{"formula": "Al3AsSb2", "sg": "P3m1, trigonal", "xc": "PBE", "average electron effective mass [m_0]": 0.08}
{"formula": "Li3NbS4", "sg": "P-43m", "case": "+2.25% biaxial strain in the (001) plane, other dimensions held", "xc": "PBEsol", "remark": "doubtful", "average electron effective mass [m_0]": 1.90}
{"formula": "GeSn2S3Se3", "sg": "Cm, monoclinic", "xc": "r²SCAN+rVV10", "average electron effective mass [m_0]": 0.38}
{"formula": "SnGeO4", "sg": "P2/c, monoclinic", "case": "under biaxial strain of -1% in the (001) plane", "xc": "SCAN", "average electron effective mass [m_0]": 0.19}